Within DFT (LDA), ordered Mg$_{2}$Hf$_{0.75}$Zr$_{0.25}$Pb [No. 139] (remark: doubtful: it includes the strain energy of another functional's geometry) is found to have an enthalpy of mixing ΔH$_{mix}$ from the P4/mmm end members Mg$_{2}$HfPb and Mg$_{2}$ZrPb of -0.387 meV/atom.